PBEsol run on Fe3PbSi2 (P-6m2) finished: net magnetic moment μ = 0.7 μB per atom
PBEsol run on Mn4CoPd (P4/mmm) (remark: doubtful) finished: net magnetic moment μ = 0.1 μB per atom